formula & symmetry & method & log moment slope with log volume & hydrostatic bulk modulus [GPa] \\
\hline
Zn$_3$Ce & Cmcm & DFT-r2SCAN & 1.18 & 63.1 \\
NiPtZn & Cm & DFT-r2SCAN & 1.79 & 195 \\